{"compound": "B2 CdLu", "method": "hybrid DFT (HSE06)", "remark": "doubtful: it includes the strain energy of another functional's geometry", "formation enthalpy [eV atom⁻¹]": -0.34}
{"compound": "(11-20)-oriented MoNbTi2C4 surface", "space_group": "R-3m", "system": "d_slab = 7.7 Å", "method": "HISS", "calculated band gap [eV]": 0.00}